Computed values

Calculations on interstitial H near the interface of amorphous Al2O3 on amorphous InGa3Zn2O8 (2.4 Å into the amorphous Al2O3 from interface 2, bonded to 1 O at charge +1, bonded to 2 Al at charge -1) with TASK (remark: one site in one model; shallow levels aren't counted) yield a lowest-formation-energy charge state across the whole amorphous InGa3Zn2O8 band gap of 1 e. Calculations on W substituting for Ga near the a-HfO2/a-InGa3Zn2O8 interface (at a depth of 4.0 Å in amorphous InGa3Zn2O8 from interface 1) with DFT (r2SCAN) (remark: one site in one model; shallow levels aren't counted; includes a wider rearrangement of the stack) yield a lowest-formation-energy charge state across the whole amorphous InGa3Zn2O8 band gap of 3 e.